Calculated properties

Within r²SCAN+rVV10, P63/mmc Ti3Al(10-10) on P21/c Pb2O3(10-2) (remark: this method failed a lab check: work of separation) is found to have an ideal work of separation of 4.78 J m-2. I41/amd YSi2(001) on P42/nmc ZrO2(001) was studied in r²SCAN+rVV10, where its minimum distance across the interface d_min equals 1.77 Å and its interface dipole Δ equals 0.31 eV. spinel-structured ZnGa2O4 (001) with a Ru (0001) overlayer was studied in r²SCAN+rVV10, where its interfacial distance equals 1.84 Å. fcc Ag (111) grown on antifluorite K2S (111) was studied in r²SCAN+rVV10 (remark: this method failed a lab check: work of separation), where its ideal work of separation equals 0.37 J m-2. ZrO2 (110) (polar orthorhombic hafnia type) with a Pd (111) overlayer was studied in r²SCAN+rVV10 with HSE06 band edges, where its Schottky barrier height for electrons equals 2.85 eV. C49-TiSi2/InGaAs2 (001) was studied in DFT (r2SCAN), where its energy per unit interface area equals 0.44 J m-2. P4/nmm InBi(001) on I4/mmm Ba4As2O(101) was studied in r²SCAN+rVV10 with HSE06 band edges (remark: this method failed a lab check: a barrier's change between two metals on one substrate), where its Schottky barrier height for electrons equals 0.55 eV and its Schottky barrier height for holes equals 0.58 eV. Within a dielectric-dependent hybrid with spin–orbit coupling, a Sr0.5Pb0.5SnO3/BaHf0.25Ge0.75O3 heterostructure, coherently strained to (001)-oriented KTaO3 (remark: this method failed a lab check: barrier for electrons) is found to have a conduction band offset ΔE_c (positive if lower in Sr0.5Pb0.5SnO3) of -0.456 eV. zircon-structured YPO4 (100) with a CuZn (110) overlayer was studied in r²SCAN+rVV10, where its interfacial distance equals 2.12 Å. Within r²SCAN+rVV10, P63/mmc Ta3AlC2(0001) on P63/mmc CrSb(10-10) is found to have an ideal work of separation of 2.98 J m-2, a minimum distance across the interface d_min of 2.77 Å and a work function difference (Ta3AlC2 minus CrSb) of 0.05 eV. tetragonal GeO2 (100) grown on tetragonal BaSe3 (100) was studied in r²SCAN+rVV10, where its ideal work of separation equals 0.69 J m-2, its minimum distance across the interface d_min equals 2.60 Å and its interface dipole Δ equals 1.20 eV. NbRh on β-Ga2O3(010) was studied in DFT (r2SCAN), where its energy per unit interface area equals -0.66 J m-2. Mo(110) on LaScO3(001) (orthorhombic perovskite structure) was studied in r²SCAN+rVV10, where its interfacial distance equals 1.57 Å. cubic Laves phase PrPt2 (110) grown on cubic TiC (100) was studied in r²SCAN+rVV10, where its ideal work of separation equals 2.64 J m-2, its minimum distance across the interface d_min equals 2.06 Å and its work function difference (PrPt2 minus TiC) equals -1.19 eV. the cubic AlP (110)/cubic TiPtSn (110) interface was studied in r²SCAN+rVV10 with HSE06 band edges, where its valence band offset ΔE_v (positive if lower in TiPtSn) equals -1.04 eV and its conduction band offset ΔE_c (positive if lower in TiPtSn) equals 0.02 eV. crystalline Nb3Ir/a-Al2O3, with 4.5 O/nm² at the interface was studied in r²SCAN with HSE06 band edges (remark: a learned potential made the glass; doubtful), where its Schottky barrier height for holes equals 4.109 eV.